Simulation summary

TiGeWO6 (Cmmm, #65) | r2SCAN, with HSE06's ε∞ | static dielectric constant: 30.5
BaAl2O4 (barium aluminate) (P-31m, #162) | r2SCANh | static dielectric constant: 11.6
Li4LuSc3C2O4 (C2/m, #12) | r²SCAN | static dielectric constant: 40.4
Sb4B2O9 (P21, #4) | HSE06 | static dielectric constant: 30.8
K2HoF5 (Pnma, #62) | r2SCAN0 | static dielectric constant: 6.1
RbMg3AuTe4 (R-3m) | HSEsol | static dielectric constant: 7.9
MnVO3 (Cc, #9) | r2SCAN+U, with HSE06's ε∞ | static dielectric constant: 32.8
MgCdSi2P4 (Pc, #7) | HSEsol | static dielectric constant: 10.5